[r2SCAN+rVV10] H-terminated Ge(111) (one H per surface Ge atom), etch step (*Ge)GeHCl2 → *GeH + GeCl2(g) (GeCl2 leaving), 1.25 nm² supercell: Ge-H distance at the transition state (a bond that the reaction forms) = 2.01 Å, germanium–hydrogen separation in the transition state for the bond that breaks = 1.71 Å, scissile Ge–Ge bond length in the transition-state geometry = 2.55 Å, lower bound on the wavenumber of the unstable (imaginary) mode at the TS = 246 cm^-1